[OFR2] Zn3MoO6 (zinc molybdenum oxide) in R3: hole eff. mass (directional harmonic avg.) = 0.967 m_0